Computed values

Crystal, Symmetry, System, Theory, Donor ionization energy [eV], Energy of the defect's acceptor level (E_VBM = 0) [eV], "Deepest defect energy level (above the VBM or below the CBM, whichever is closer) [eV]", "E_f(H_i⁺, E_F = E_VBM) [eV]"
Zn3BeTe4, P63mc, interstitial H, "r²SCAN+rVV10, against HSE06's band edges", 1.87, 0.75, 0.75, 1.43